Calculated properties

detailed balance with unit sticking on rev-vdW-DF2 gives CH2NH(ads) on CoSi2(111) with Si termination (remark: this method missed its lab check on binding energies) a log10 of the desorption rate constant in s⁻¹ (200 °C) of 1.5, a log10 of the desorption rate constant in s⁻¹ (300 °C) of 4.3 and a log10 of the desorption rate constant in s⁻¹ (400 °C) of 6.3.
r²SCAN predicts that a Cd-for-Ge substitution in zinc-blende GeSi has a Bader charge of the Cd atom (defect charge 0) of 0.02 e, a Bader charge of the Cd atom (defect charge -1) of -0.05 e and a Bader charge of the Cd atom (defect charge -2) of -0.12 e.
CCSD(T)//ωB97X-D3(BJ) gives gaseous MnI2 (name: manganese diiodide) (remark: not checked against measurements; includes a large, rough spin-orbit shift) a vertical ionization energy of 9.40 eV.
scalar-relativistic r2SCAN predicts that an isolated Al⁰–Ag⁰ atom pair (lowest electronic state found, positive if the Ag end is positive) has a dipole moment (1.1 Å apart) of -0.33 D, a dipole moment (1.2 Å apart) of -0.35 D, a dipole moment (1.3 Å apart) of -0.26 D, a dipole moment (1.4 Å apart) of -0.14 D, a dipole moment (1.5 Å apart) of -0.56 D and a dipole moment (1.6 Å apart) of -0.35 D.
r²SCAN gives an H atom (neighbours Zn at 1.55 Å (which has 2 O); nearest O at 2.74 and 2.77 Å) at an O vacancy holding one H (charge 0; as H on metal; the missing O was bonded to 1 In, 1 Ga and 1 Zn; nearest metals Zn at 2.1 Å, Ga at 2.2 Å, In at 2.3 Å, Zn at 2.8 Å and In at 3.0 Å) in a-InGaZnO4 (low density, 5.24 g/cc) (remark: a learned potential made the glass; this form is never the stable one in HSE06) a net s spin on the atom (in its PAW sphere) of 0.016 electrons.
transition-state theory on r2SCAN+rVV10 gives the reaction Mo(C6H6)2 → Mo(C6H6)* + C6H6 on H-passivated Si(100)-2×1 with each dimer atom bonded to one H (1.18 nm² cell, gas at 10 Pa) (remark: this method missed its lab check on sticking probabilities; a lower path may exist; other bonds change too; the saddle covers only part of the step) a Arrhenius activation energy of the reaction from the adsorbed state (250 °C) of 1.63 eV, a log10 of the prefactor of the reaction from the adsorbed state in s⁻¹ (250 °C) of 13.3, a log10 of the rate constant of the reaction from the adsorbed state in s⁻¹ (250 °C) of -2.4 and a log10 of the reverse rate constant in s⁻¹ (250 °C) of 2.6.
harmonic transition-state theory on RPBE//rev-vdW-DF2 predicts that Zn(C2H5)* + RuOF4* → Zn(C2H5)F* + RuOF3* on Ru(0001) has a log10 of the backward rate constant in s⁻¹ (300 °C, per site at unit coverages) of 8.9.
PW6B95-D3(BJ)//ωB97X-D3(BJ) predicts that the gas-phase reaction Si(OCH3)3(CH2CH2CH3) + Si(CH3)(OSiH3)3 → Si(CH3)(OCH3)2(CH2CH2CH3) + Si(OCH3)(OSiH3)3 (second reactant: a molecular model of a methyl; surface modeled: a low-k organosilicate) (remark: not checked against measurements) has a reaction enthalpy at 298 K of 9.4 kJ/mol.
r2SCAN-D4//ωB97X-D3(BJ) predicts that the vapor-phase elimination of atomic Br from GeOBr2 to give GeOBr (remark: not checked against measurements) has a bond dissociation energy at 0 K of 2.72 eV.
RPBE on rescaled PBEsol geometries gives the Mo impurity on the (111) surface of Cu (space group Fm-3m) (unreconstructed, with the B step (close-packed, with a triangular microfacet), on the vicinal (332) surface with terraces 11.7 Å wide, one Mo per 7.6 Å of step, with Mo as an adatom on the terrace) (remark: relaxed with another moment than this method's) a magnetic moment of Mo of 3.6 μB.
HSE06 ΔSCF on r2SCAN geometries predicts that a Zn atom (neighbours O at 1.91, 2.04 and 2.04 Å; H at 1.71 Å; nearest metal Zn at 2.78 Å; 1.71 Å from the defect) at an O vacancy holding two H (charge +2; as one H on metal and a hydroxyl; the missing O was bonded to 1 In, 1 Ga and 2 Zn; nearest metals Zn at 1.8 Å, Zn at 2.0 Å, Ga at 2.2 Å, In at 2.9 Å and Zn at 3.3 Å) in amorphous indium gallium zinc oxide with an atomic ratio of In:Ga:Zn = 2:1:2 (remark: not checked against measurements; a learned potential made the glass; without the cell's charged background, about 0.2 eV higher per unit of positive charge) has a core-level Zn 2p binding-energy shift (relative to its element's mean in the defect-free film) of 0.49 eV.
HSE06-D3(BJ)//r2SCAN+rVV10 gives the reaction butanal → C4H7O* + H* (as an enolate) on amorphous Al2O3 surface with an OH density of 7.2 nm⁻² (1.11 nm² cell) (remark: not checked against measurements; one patch of a glass that a learned potential made; the slab has a lower form) a reaction energy (from the separated reactants to the adsorbed products, with the surface annealed) of -0.54 eV.
r2SCAN on r2SCAN+rVV10 geometries gives an N atom (in C12H33N4Ti; bonded to H, 2 C and Ti) of reacted Ti(NEtMe)4 (turned into C12H33N4Ti (with H from the slab, on O)) on α-cristobalite SiO2(101) slab with single (Q3) silanols at a coverage of 4.9 nm⁻² (coverage 0.61 per nm²) (remark: other products may be lower) a Bader charge of N (ground state) of -1.17 e, a Bader charge of N (with the core hole, counting its charge) of -1.20 e and an adsorbate's gain of Bader electrons with the core hole (which overstates the charge transfer) of 0.07.
GGA-PBEsol predicts that wurtzite-type AlN with gadolinium substituted on 33.3% of the cation sites (stress-free, one quasi-random Al32Gd16N48 cell, lowest unconstrained path found for polarization reversal in 48 formula units) (remark: not checked against measurements) has a switching barrier of 26.8 meV per formula unit.
rev-vdW-DF2 predicts that the elementary step SiF2I2* + * → SiFI2* + F* on NbSi2(10-12) with Si termination (remark: this method missed its lab check; a lower path, on which other bonds change too, may exist; DFT didn't follow the whole path) has an activation barrier from the adsorbed reactant of 0.68 eV and an energy of the transition state relative to the gas-phase reactant of 0.13 eV.
HSE predicts that a N-for-O substitution in ZnO (charge +2, spin 1/2, about Cs symmetry, nucleus: N with 1 O at 1.36 Å and 3 Zn at 1.93 to 2.13 Å, part of the defect and with the most spin) (remark: this charge is never the stable one) has a net p spin on the atom (in its PAW sphere) of 0.344 electrons.
r2SCAN on HSE06 geometries predicts that a defect pair of H in an interstitial position and a N vacancy defect in AlN (charge +1, spin 1/2, about C1 symmetry, nucleus: Al with 3 N at 1.85 to 1.89 Å, 3.17 Å from the atom with the most spin) (remark: this charge is never the stable one) has a quadrupole coupling eQVzz/h of ²⁷Al of 14.8 MHz and a net spin on the atom (in its Voronoi cell) of 0.221 electrons.
RPBE ΔSCF on r2SCAN+rVV10 geometries predicts that an Al atom (in C4H10Al; bonded to 2 C, and to O and 2 Ir of the surface) of reacted AlEt3 (split into C4H10Al (on Ir and O) and C2H5 (on O)) on (2×2)-O_fcc/Ir(111) at θ_O = 0.25 (coverage 0.98 per nm²) (remark: its lab check passed, but had no case like this; its calibration, in a metal, may not carry over; other products may be lower) has a core-level Al 2p3/2 binding energy (from the Fermi level, calibrated to one measured line) of 72.77 eV.
HSE06 ΔSCF on r2SCAN geometries gives an O atom (neighbours Ga at 1.90 Å (which has 5 O), In at 2.12 Å (5 O), In at 2.17 Å (5 O), In at 2.35 Å (5 O); 3.16 Å from the defect) at an O vacancy (charge +2; the missing O was bonded to 2 In and 2 Zn; nearest metals In at 2.0 Å, Zn at 2.4 Å, In at 2.7 Å, Zn at 2.8 Å and In at 3.4 Å) in amorphous In-Ga-Zn oxide (In:Ga:Zn = 4:1:1) (remark: not checked against measurements; a learned potential made the glass; includes a lasting rearrangement of the glass; without the cell's charged background, about 0.2 eV higher per unit of positive charge) a core-level O 1s binding-energy shift (relative to its element's mean in the defect-free film) of 0.69 eV.
RPBE predicts that a substitutional Y impurity in Rh (remark: the same calculation in PBEsol missed its lab check) has a relaxation volume of 10.2 Å³, a slope of the formation energy with tensile biaxial strain in the (111) plane of -225 meV/% and a slope of the formation energy with tensile strain under uniaxial stress along [100] of -61 meV/%.
r2SCAN+rVV10 gives the reaction Ru(EtCp)2 → C14H17Ru* + H* (by C-H scission, on the surface's metal atoms; Ru(EtCp)2 = bis(ethylcyclopentadienyl)ruthenium) at a full inhibitor layer of N,N-dimethylaniline (bound by PhNMe2 → C8H10N* + ½ H2; 2.2 per nm²) on bare TiN(100) slab (1.78 nm² cell) a reacting C-H distance at the transition state of 1.67 Å, a reacting H-Ti distance at the transition state of 1.82 Å and a reacting C-Ti distance at the transition state of 2.26 Å.
PBEsol ΔSCF on r2SCAN geometries predicts that a Si atom (bonded to 2 O at 1.64 to 1.65 Å and 4 Mo at 2.55 to 2.98 Å; 2.0 Å into the amorphous SiO2 from the electrode's outer plane) in a stack of amorphous SiO2 between Mo(110) electrodes with 1.8 more O per nm² (remark: atoms' shifts narrowly missed their lab check; one small model of the interface; the stack has a lower, rebuilt form; the shift's zero is unsure by a few tenths of an eV; the frozen core made Si's shifts 12% too large in test molecules) has a core-level Si 2p binding-energy shift (relative to the mean line 3 to 5.5 Å from the metal in the amorphous SiO2) of -2.74 eV, an initial-state part of the Si 2p shift (relative to the mean line 3 to 5.5 Å from the metal in the amorphous SiO2) of -0.88 eV and a final-state (screening) part of the Si 2p shift (relative to the mean line 3 to 5.5 Å from the metal in the amorphous SiO2) of -1.86 eV.
LAK predicts that ZrIr (space group Cmcm) (remark: not checked against measurements) has a ballistic conductance per area (across the (111) plane) of 0.546 ×10¹⁵ S/m² and a ballistic conductance per area (mean over all planes) of 0.428 ×10¹⁵ S/m².
PBE0-D3(BJ) predicts that the gas-phase reaction InCl2(dmp) → InCl2 + dmp (dmp: 3-dimethylaminopropyl) (remark: not checked against measurements) has a bond dissociation enthalpy at 298 K of 329.9 kJ/mol and a reaction entropy at 298 K and 1 bar of 215 J/(mol K).
LC-ωPBE-D3(BJ)/SMD//B3LYP-D4 with no outer waters and a literature proton hydration energy gives the aqueous half-reaction [Ru(C3H2O4)(H2O)4]⁺ + e⁻ ⇌ [Ru(C3H2O4)(H2O)4] (ligand, in any protonation state: malonate) (remark: the same calculation in ωB97M-V/SMD missed its lab check; the method's mean absolute error on like measurements is 0.44 V) a standard reduction potential vs SHE of 0.14 V.
r²SCAN predicts that an In atom (bonded to 5 O at 2.08 to 2.22 Å) in amorphous indium gallium zinc oxide with an atomic ratio of In:Ga:Zn = 2:3:1 (defect-free, quenched sample 1) (remark: such values missed their lab check, which had only other elements; a learned potential made the glass) has a quadrupole coupling C_Q of ¹¹⁵In of 188 MHz and a field-gradient asymmetry η of 0.15.
ωB97X-D3(BJ) gives gaseous CoOF⁻ (quartet, anion of: fluorooxocobalt) a Hirshfeld charge on the Co atom of 0.03 e, a Hirshfeld charge on the O atom of -0.60 e, a Hirshfeld charge on the F atom of -0.43 e, a Hirshfeld spin population on the Co atom of 2.43, a Hirshfeld spin population on the O atom of 0.50 and a Hirshfeld spin population on the F atom of 0.07.
r2SCAN on r2SCAN+rVV10 geometries predicts that a Pca2_1 HfO2 (111) slab in vacuum (8 cation layers) (polar axis c, bare) (remark: not checked against measurements; includes the effect of the field from its faces' net charge) has an excess energy per surface area (mean of both faces, relative to the crystal) of 1.610 J/m² and an energy relative to the bulk monoclinic (P21/c) phase of 343.8 meV per cation.
HSE predicts that a B-for-Si substitution in sinoite (Si2N2O) (charge 0, spin 1/2, about C1 symmetry, nucleus: B with 1 O at 1.45 Å and 3 N at 1.56 to 1.70 Å, part of the defect, 1.7 Å from the atom with the most spin) (remark: in a test radical the isotropic part was over 25% off the all-electron value) has an isotropic ¹¹B hyperfine coupling a of -11.5 MHz and an axial ¹¹B hyperfine coupling b (A∥ = a + 2b) of 1.69 MHz.
r²SCAN predicts that interstitial H near the interface of orthorhombic Hf0.5Zr0.5O2(100) on amorphous SiO2 (1.4 Å into the amorphous SiO2 from interface 2, bonded to 1 O at charge +1, bonded to 1 Hf + 1 Zr at charge -1, Fermi level at the VBM of orthorhombic Hf0.5Zr0.5O2, against H2 molecules) (remark: one site in one model; its depth differs with its charge; not checked against measurements) has a formation energy (charge -1) of 4.49 eV.
detailed balance with unit sticking on optB88-vdW//rev-vdW-DF2 gives MoO2Br on Mo(111) (remark: the same calculation in rev-vdW-DF2 missed its lab check on binding energies) a log10 of the desorption rate constant in s⁻¹ (200 °C) of -53.6, a log10 of the desorption rate constant in s⁻¹ (300 °C) of -40.9 and a log10 of the desorption rate constant in s⁻¹ (400 °C) of -32.0.
PBEsol on rescaled r2SCAN geometries gives an unsupported (101) film with a thickness of 2.97 nm, made of WSi2 (space group I4/mmm) (30 atomic layers, both faces Si-terminated and cut 0.99 Å above the next W layer, 300 K, current along [1-1-1]) (remark: not checked against measurements) a ballistic conductance per width of 9.51 G₀/nm, a ballistic conductance per cross-sectional area of 0.248 ×10¹⁵ S/m², a ratio to the bulk's ballistic conductance per area of 1.48 and a ratio to the bulk's conductivity (at the same constant relaxation time) of 0.677.